{"compound": "Hf(OH)₃(OHf(OH)₃) → Hf(OH)₃(OC(O)(CH₃)) step in water (CH₃COOH consumed, Hf(OH)₄ produced)", "system": "1 M undissociated species in pure water, implicit solvent only", "method": "LC-ωPBE-D3(BJ)/SMD//B3LYP-D4", "remark": "checked against only a few measurements", "G(products) − G(reactants) at 25 °C [kJ/mol]": 3.9}